formula & case & theory & remark & result \\
\hline
perovskite BaTiO3 with 4 La for Ba and 4 Sc for Ti in 8 formula units & one quasi-random cell, stress-free, space group Cc, pseudocubic axes a ≤ b ≤ c, single domain at 0 K and fixed strain & LDA & the same calculation in r2SCAN+rVV10 missed its lab check; the field probably drives it into or near another form; the cell is polar, so this may be a frozen ferroelectric's response & secant permittivity along b between ±1 MV/cm 111; P_ind along b (E = 1 MV/cm, stiffer sense) 4.42 μC/cm2; charged energy density for a b-axis field of 1 MV/cm with the dielectrically stiffer polarity 2.15 J/cm³; field-induced polarization at 1 MV/cm along b in the softer sense 15.12 μC/cm2; W_st (1 MV/cm, E ∥ b, softer sense) 8.91 J/cm³ \\
perovskite-type CaTiO₃ in which sodium replaces 2 of the calcium atoms and tantalum replaces 2 of the titanium atoms in 8 formula units & single stress-free SQS, space group P1, pseudocubic axes a ≤ b ≤ c, single-domain response at 0 K and constant strain & LDA & the same calculation in r2SCAN+rVV10 missed its lab check; the perovskite cell's tilts and polarity may come from its cation order; the cell is polar, so this may be a frozen ferroelectric's response; r2SCAN+rVV10 overestimates undoped CaTiO3's permittivity & a-axis large-signal dielectric constant κ for a ±1 MV/cm field swing 100; a-axis polarisation induced by a field of 1 MV/cm in the less polarisable sense 8.73 μC/cm2; stored energy density ∫E dP from 0 to 1 MV/cm along a, in the stiffer sense 4.02 J/cm³; induced polarization along the a axis at 1 MV/cm for the softer field polarity 8.84 μC/cm2; energy storage density at 1 MV/cm along the a axis, in the softer sense 4.08 J/cm³ \\